r2SCAN+rVV10//rev-vdW-DF2 gives CH₂C(CH)O* on Ru(0001) (remark: the same calculation in rev-vdW-DF2 missed its lab check) an energy of formation from CH₄(g), H₂O(g) and H₂(g) of 3.00 eV.